Computed values

[WC] Ga4Li3RbH4 in #6 (remark: doubtful: it includes the strain energy of another functional's geometry): E_f = -0.2 eV/atom
[LDA] Hg2Cd5Te7 in #160 (remark: doubtful: it includes the strain energy of another functional's geometry): E_f = -0.3 eV/atom
[r2SCAN+D3(BJ)] Mo3VSe7Te in #156: E_f = -0.7 eV/atom
[mBEEF] Sn6Ge3Si5 in #160 (remark: doubtful: it includes the strain energy of another functional's geometry): E_f = 0.2 eV/atom
[SevenNet-0 (machine-learned potential)] Pd4Co2FeMn in #25: E_f = -0.1 eV/atom
[r²SCAN] Hf3TaC2N2 in R-3m: E_f = -1.5 eV/atom
[SCAN] Cu2TlCsCl4 in #23 (remark: doubtful: it includes the strain energy of another functional's geometry): E_f = -1.1 eV/atom
[RPA@r2SCAN] Al3As2Se in P-3m1: E_f = -0.5 eV/atom
[MACE-MPA-0 (machine-learned potential)] Mn2Pt3Fe2 in #12 (remark: not the ground state): E_f = -0.2 eV/atom
[r2SCAN+rVV10] Mg4Pd6SnPb in C2/m: E_f = -0.6 eV/atom
[SevenNet-l3i5 (machine-learned potential)] BaRuPtO6 in P-31c: E_f = -1.3 eV/atom
[PBEsol] BaSb5O8 in #83: E_f = -1.3 eV/atom
[PBEsol] silver(I) phosphate in #215: E_f = -1.1 eV/atom [measured: Ag3PO4 (P-43n): formation enthalpy = -988.31 kJ/mol]
[BLYP] Cd3PbS2Se2 in #160 (remark: doubtful: it includes the strain energy of another functional's geometry): E_f = -0.6 eV/atom
[PBEsol] Sc3PSe2 in #15: E_f = -1.7 eV/atom
[AM05] TaNbP2 in P3m1 (remark: doubtful: it includes the strain energy of another functional's geometry): E_f = -0.1 eV/atom